formula & symmetry & system & theory & remark & result \\
\hline
Ti2PbBaO6 & #107 & - & PBE & doubtful & length of lattice vector c 9.287 Å \\
TaLaBa2O6 & #12 & ε_biax = +2% in the (001) plane, all other strains zero & PBEsol0 & - & calculated direct gap E_g,dir 5.776 eV \\